| Formula | Symmetry | Case | Functional | Remark | Result |
|---|---|---|---|---|---|
| Hf1 Ir5 Ta4 | P4/mmm | (110) surface, t$_{film}$ = 8.1 Å | HSEsol | doubtful: it includes the strain energy of another functional's geometry | surface energy per unit area 3.15 J m⁻² |
| Ag2 Cu1 P1 Se4 | I$\bar{4}$ | As dopant on a P site, substitution level 1/5 | SevenNet-l3i5 (machine-learned potential) | - | ΔE$_{sub}$ 0.18 eV |
| Mo1 Ni5 | P$\bar{6}$2m | (10$\bar{1}$0) surface, t$_{film}$ = 3.8 Å | r2SCAN+rVV10 | - | surface energy per unit area 3.08 J m⁻² |
| Ca1 Cs1 I3 | R$\bar{3}$c | - | hybrid DFT (HSE06) | - | calculated electronic band gap 4.89 eV |
| Fe2 Ni2 Pd1 Pt1 | P4/mmm | (110) surface, t$_{film}$ = 3.7 Å | hybrid DFT (HSE06) | doubtful: it includes the strain energy of another functional's geometry | surface energy per unit area 1.74 J m⁻² |
| Cd1 In1 P1 S1 | R3m | - | DFT (r2SCAN) | - | volume per atom 25.6 Å³ per atom |
| Hg1 Se1 | Pmn2$_1$ | (110) surface, t$_{film}$ = 7.8 Å | TASK | - | E$_{vac}$ − E$_{CBM}$ 4.13 eV |
| Cu1 Ni2 Pt2 Ru3 | I4mm | - | DFT (PBEsol) | - | formation energy from the elements 0.12 eV/atom |
| ordered Cd$_{0.5}$Hg$_{0.5}$S | - | (100)-cut slab, ≈10-Å-thick layer, film plane {110} in the underlying cubic frame | sX-LDA | - | E$_{vac}$ − E$_{CBM}$ 4.76 eV |
| Ca2 Cu2 Ga1 | - | (100)-cut slab, film thickness ~8 Å | DFT (r2SCAN) | - | vacuum work function 3.12 eV |
| Ba2CaReO6 | I4/m | Tc substituting for Re, 1 in 4 | rMS-RPBEl | doubtful: it includes the strain energy of another functional's geometry | ΔE$_{sub}$ 0.26 eV |
| Nb5 Se4 | I4/m | Cl dopant on a Se site, substitution level 1/12 | DFT (PBEsol) | - | ΔE$_{sub}$ 1.18 eV |